{"compound": "monoclinic HfSnSe4 (hafnium tin selenide)", "space_group": "No. 12", "method": "r2SCAN+rVV10", "volume per atom [Å^3/atom]": 26.0}
{"compound": "orthorhombic Rb2K2Au4Se3S", "space_group": "No. 44", "method": "HSE06", "remark": "doubtful: it includes the strain energy of another functional's geometry", "energy of mixing ΔE_mix (reference states: RbKAu2S2 and RbKAu2Se2, both in space group Amm2) [meV/atom]": 2.841}
{"compound": "hexagonal FeTe (iron telluride)", "space_group": "No. 194", "lab value": "FeTe (P4/nmm): ordered moment = 2 μB (for Fe, approximate, slightly off-stoichiometric)", "method": "r²SCAN", "electronic density of states near the Fermi level (within about 0.2 eV) [states/eV per atom]": 0.846, "mean Fermi velocity ⟨vF⟩ [10⁵ m/s]": 3.598, "spin polarisation near the Fermi level [%]": -42.56, "largest atomic spin magnetic moment [Bohr magnetons]": 2.893}
{"compound": "rhombohedral Na4LiI5 (sodium lithium iodide)", "space_group": "No. 166", "method": "GGA-PBEsol", "formation enthalpy [eV per atom]": -1.41}
{"compound": "monoclinic Cs2Cu2TeSe", "space_group": "No. 6", "method": "LDA", "highest zone-center phonon frequency of the computed cell [cm-1]": 329.2}
{"compound": "tetragonal Sc2Zr2CoNiZn2", "space_group": "No. 107", "method": "HSE06", "electronic density of states near the Fermi level (within about 0.4 eV) [states/eV per atom]": 0.534, "Voigt–Reuss–Hill shear modulus [GPa]": 34.52, "E_VRH [GPa]": 93.16, "highest zone-center phonon frequency of the computed cell [cm-1]": 256.0, "energy of mixing ΔE_mix (reference states: ScZrCoZn and ScZrNiZn, both in space group P4mm) [meV/atom]": 129.7, "ν_VRH": 0.349}
{"compound": "RbSnInCl6", "space_group": "P312", "method": "r²SCAN", "remark": "doubtful", "hole effective mass mh* harmonically averaged over directions [m0]": 7.101}
{"compound": "tetragonal Mg5ZnO6 (magnesium zinc oxide)", "space_group": "No. 123", "system": "external pressure of 3 GPa", "method": "MVS", "calculated band gap [eV]": 4.04}
{"compound": "cubic Cu7P (copper phosphide)", "space_group": "No. 225", "method": "HSE12", "electronic density of states near the Fermi level (within about 0.2 eV) [states/eV per atom]": 0.172}
{"compound": "tetragonal BaVNiP2 (barium vanadium nickel phosphide)", "space_group": "No. 119", "system": "biaxial ε∥ = -0.8%, (110) plane", "method": "optB88-vdW", "electronic density of states near the Fermi level (within about 0.2 eV) [states/eV per atom]": 0.430, "spin polarisation near the Fermi level [%]": 50.74, "largest atomic spin magnetic moment [Bohr magnetons]": 0.948}
{"compound": "rhombohedral CdSiBr6", "space_group": "No. 148", "method": "HSE06", "calculated smallest valence-to-conduction band gap at the same k-point [eV]": 2.204}
{"compound": "rhombohedral LiScAlBiO6", "space_group": "No. 146", "system": "uniaxially strained by +3% along [1-100], zero transverse strain", "method": "HSE06", "calculated smallest valence-to-conduction band gap at the same k-point [eV]": 2.663}
{"compound": "orthorhombic intermetallic BaIrRh", "space_group": "No. 74", "method": "r²SCAN", "electronic density of states near the Fermi level (within about 0.2 eV) [states/eV per atom]": 1.030, "direction-averaged ωp [eV]": 3.702, "orientation-averaged ρλ product [10⁻¹⁶ Ω m²]": 13.27}
{"compound": "BaBiO2Br", "space_group": "I4mm", "system": "on the lattice of BaBiO2I", "method": "GGA-PBEsol", "remark": "without LO-TO splitting", "highest optical phonon frequency at Γ [cm-1]": 394}
{"compound": "orthorhombic intermetallic AgAuSn8", "space_group": "No. 21", "method": "HSE06", "formation enthalpy [eV per atom]": 0.06}
{"compound": "Mg2Y2HgAu3", "space_group": "I4mm", "method": "HSE12s", "calculated band gap [eV]": 0.00}
{"compound": "cubic intermetallic CuNi3In4", "space_group": "No. 229", "method": "HSE12", "softest optical mode frequency at q = 0 (negative if unstable) [cm-1]": 50.70}
{"compound": "Re2S2TeSe", "space_group": "Imm2", "method": "HSE06", "remark": "doubtful", "calculated band gap [eV]": 0.46}
{"compound": "orthorhombic Al5P4As", "space_group": "No. 44", "system": "external pressure of 8 GPa", "method": "r²SCAN", "lattice parameter a [Å]": 3.799, "unit cell dimension b [Å]": 18.99, "cell parameter along the c axis [Å]": 5.369, "theoretical density [g/cm³]": 2.861, "average nearest-neighbour interatomic distance [Å]": 2.316, "smallest first-neighbour distance of aluminum [Å]": 2.309}
{"compound": "orthorhombic intermetallic TaV2W3", "space_group": "No. 38", "method": "PET-OMAD-S (machine-learned potential)", "Voigt–Reuss–Hill shear modulus [GPa]": 68.97, "E_VRH [GPa]": 188.0, "ν_VRH": 0.363, "polycrystalline P-wave velocity [km/s]": 4.585, "transverse elastic wave velocity in the polycrystal [km/s]": 2.127, "θD from elastic constants [K]": 288.2}
{"compound": "tetragonal Al3NAs2", "space_group": "No. 119", "system": "+0.75% uniaxial deformation along [110]", "method": "M06-SX", "calculated smallest valence-to-conduction band gap at the same k-point [eV]": 1.219}
{"compound": "tetragonal Cu2ZnZrSe4 (copper zinc zirconium selenide)", "space_group": "No. 82", "method": "r²SCAN", "formation enthalpy [eV per atom]": -0.77}
{"compound": "Sc2Si2S7", "space_group": "C2/m", "method": "r²SCAN", "remark": "without LO-TO splitting", "highest optical phonon frequency at Γ [cm-1]": 550}
{"compound": "orthorhombic ZnHg3SSe2Te", "space_group": "No. 25", "method": "r²SCAN", "formation enthalpy [eV per atom]": -0.36}